{"formula": "In6TeSe3S4", "sg": "P1", "xc": "DFT-PBEsol", "DOS within ~0.4 eV of EF [states/eV per atom]": 0.199, "E_mix (ref. In3Se2S2 and In3Te2S2, both C2/m) [meV atom⁻¹]": 2.478}
{"formula": "CaAg6Al6", "sg": "C2/m", "case": "neutral Ag vacancy (site 2 of 3), 26-atom cell", "xc": "optPBE-vdW", "DOS within ~0.4 eV of EF [states/eV per atom]": 0.308}
{"formula": "Sr2MgAu4Ge3 (strontium magnesium gold germanide)", "sg": "No. 115", "case": "neutral magnesium on the gold site (Mg_Au) (site 3 of 3), 30 atoms per supercell", "xc": "N12", "DOS within ~0.4 eV of EF [states/eV per atom]": 0.415}
{"formula": "Cu2GeSe3 (copper germanium selenide)", "sg": "No. 8", "case": "phosphorus-on-germanium substitution (P_Ge), 1 out of 5", "xc": "DFT-r2SCAN", "DOS within ~0.4 eV of EF [states/eV per atom]": 0.238}
{"formula": "Ta2WAlC2 (tantalum tungsten aluminum carbide)", "sg": "No. 156", "case": "neutral aluminum vacancy (V_Al) (next to 6 Al, 3 Ta and 3 W), 48 atoms per supercell", "xc": "DFT-HSE06", "DOS within ~0.4 eV of EF [states/eV per atom]": 0.243}
{"formula": "Ti5Ge3 (titanium germanide)", "sg": "No. 193", "case": "gold-on-germanium substitution (Au_Ge), 1 out of 12", "xc": "DFT-HSE06", "DOS within ~0.4 eV of EF [states/eV per atom]": 0.441}
{"formula": "4Hc-tantalum diselenide", "xc": "OFR2", "DOS within ~0.4 eV of EF [states/eV per atom]": 0.666}
{"formula": "IrRhCo2Al4", "sg": "P4/mmm", "xc": "DFT-r2SCAN", "remark": "doubtful", "DOS within ~0.4 eV of EF [states/eV per atom]": 0.230, "spin polarization near EF [%]": 28.66, "maximum site-projected spin moment [Bohr magnetons]": 0.886, "E_mix (ref. RhCoAl2 and IrCoAl2, both P4/mmm) [meV atom⁻¹]": 1.459}
{"formula": "Hf2V2C3N", "sg": "No. 12", "xc": "HISS+SOC", "DOS within ~0.4 eV of EF [states/eV per atom]": 0.235}
{"formula": "Rh-Ga compound Rh7Ga", "sg": "No. 225", "case": "cadmium-on-gallium substitution (Cd_Ga), 1 out of 4", "xc": "HSE12s", "DOS within ~0.4 eV of EF [states/eV per atom]": 0.666}
{"formula": "hexagonal titanium diboride", "case": "fluorine-on-boron substitution (F_B), 1 out of 16", "xc": "OFR2", "DOS within ~0.4 eV of EF [states/eV per atom]": 0.233}
{"formula": "Ti-In-Hg compound Ti4In9Hg", "sg": "No. 6", "case": "far configuration", "xc": "r²SCAN+SOC", "remark": "doubtful: the average over energy may be far from the value at the Fermi level itself, and can even change the other way", "DOS within ~0.4 eV of EF [states/eV per atom]": 0.678}
{"formula": "Pt-Zn-Sn compound Pt9Zn2Sn", "sg": "No. 123", "case": "silver-on-platinum substitution (Ag_Pt) (site 2 of 4), 1 out of 18", "xc": "rVV10", "DOS within ~0.4 eV of EF [states/eV per atom]": 0.681}
{"formula": "Ca9Mg9Pd16Au2Si18", "sg": "No. 8", "case": "closely spaced dopants", "xc": "DFT-r2SCAN", "DOS within ~0.4 eV of EF [states/eV per atom]": 0.390}
{"formula": "Fe-Rh-Au compound Fe2RhAu", "sg": "No. 123", "xc": "DFT-PBEsol", "DOS within ~0.4 eV of EF [states/eV per atom]": 0.829, "spin polarization near EF [%]": -30.88, "maximum site-projected spin moment [Bohr magnetons]": 2.920}
{"formula": "Pt2AgSe4 (platinum silver selenide)", "sg": "No. 141", "xc": "DFT-HSE06", "DOS within ~0.4 eV of EF [states/eV per atom]": 0.420}
{"formula": "Ta-Ru-Co compound Ta2Ru5Co", "sg": "No. 123", "case": "neutral tantalum vacancy (V_Ta) (next to 4 Co and 8 Ru), 32 atoms per supercell", "xc": "DFT-r2SCAN", "remark": "doubtful: the cells may be in different spin or electronic states, so their differences needn't come from the stated change", "DOS within ~0.4 eV of EF [states/eV per atom]": 1.046, "total spin magnetic moment of the cell [Bohr magnetons]": 8.764}
{"formula": "Co-Ag-Al compound CoAgAl3", "sg": "No. 156", "case": "silicon-on-aluminum substitution (Si_Al) (9-fold site), 1 out of 27", "xc": "DFT-HSE06", "DOS within ~0.4 eV of EF [states/eV per atom]": 0.206}
{"formula": "La3Y2ScTe6 (lanthanum yttrium scandium telluride)", "sg": "No. 12", "case": "neutral tellurium vacancy (V_Te) (next to 3 La, 2 Sc and 1 Y), 36 atoms per supercell", "xc": "DFT-HSE06", "DOS within ~0.4 eV of EF [states/eV per atom]": 0.548}
{"formula": "Pd6Bi5AsSb2", "sg": "No. 1", "case": "far configuration", "xc": "DFT-PBEsol", "DOS within ~0.4 eV of EF [states/eV per atom]": 0.466}
{"formula": "SrNi2Ge", "sg": "P63/mmc", "case": "neutral Ni vacancy, 32-atom cell", "xc": "DFT (LDA)", "DOS within ~0.4 eV of EF [states/eV per atom]": 0.623}
{"formula": "Pt-Ni-Cu compound Pt2NiCu5", "sg": "No. 55", "case": "neutral copper on the platinum site (Cu_Pt), 32 atoms per supercell", "xc": "DFT-HSE06", "DOS within ~0.4 eV of EF [states/eV per atom]": 0.363}
{"formula": "Ba-Sr-Zn compound BaSr2Zn", "sg": "No. 12", "case": "neutral interstitial oxygen (O_i), 32 atoms per supercell", "xc": "HISS", "DOS within ~0.4 eV of EF [states/eV per atom]": 0.794}
{"formula": "CoPd3PtNi4", "sg": "Fmm2", "xc": "DFT-PBEsol", "DOS within ~0.4 eV of EF [states/eV per atom]": 1.359, "spin polarization near EF [%]": -62.08, "maximum site-projected spin moment [Bohr magnetons]": 2.020, "E_mix (ref. CoPt4Ni4 and CoPd4Ni4, both I4/mmm) [meV atom⁻¹]": -4.534}
{"formula": "Pd3Se4", "sg": "C2/m", "xc": "vdW-DF-cx", "DOS within ~0.4 eV of EF [states/eV per atom]": 0.422}
{"formula": "CoAlSi (cobalt aluminum silicide)", "sg": "No. 11", "case": "palladium-on-cobalt substitution (Pd_Co), 1 out of 12", "xc": "DFT (LDA)", "DOS within ~0.4 eV of EF [states/eV per atom]": 0.456}
{"formula": "cubic dititanium carbide", "case": "yttrium-on-titanium substitution (Y_Ti), 12.5% Y substitution", "xc": "N12", "DOS within ~0.4 eV of EF [states/eV per atom]": 0.675}
{"formula": "PtTiNb2S8 (platinum titanium niobium sulfide)", "sg": "No. 156", "case": "hafnium-on-niobium substitution (Hf_Nb) (site 2 of 2), 1 out of 8", "xc": "r²SCAN+D3(BJ)", "DOS within ~0.4 eV of EF [states/eV per atom]": 0.339}
{"formula": "Np-Pd compound NpPd3", "sg": "No. 194", "experimental value": "NpPd3 (Pm-3m): ordered moment = 2 μB (for Np, 4.2 K)", "xc": "DFT (LDA)", "DOS within ~0.4 eV of EF [states/eV per atom]": 2.061, "spin polarization near EF [%]": 93.56, "maximum site-projected spin moment [Bohr magnetons]": 3.109}
{"formula": "La5Ag2Zn", "sg": "I4/mcm", "xc": "DFT-HSE06", "DOS within ~0.4 eV of EF [states/eV per atom]": 0.912}
{"formula": "Sr2Pd4CuGe3 (strontium palladium copper germanide)", "sg": "No. 115", "case": "neutral germanium on the palladium site (Ge_Pd) (site 3 of 3), 30 atoms per supercell", "xc": "HSEsol", "DOS within ~0.4 eV of EF [states/eV per atom]": 0.395}
{"formula": "Nb5Se4 (niobium selenide)", "sg": "No. 87", "case": "yttrium-on-niobium substitution (Y_Nb) (7-fold site), 1 out of 15", "xc": "DFT-PBEsol", "DOS within ~0.4 eV of EF [states/eV per atom]": 0.520}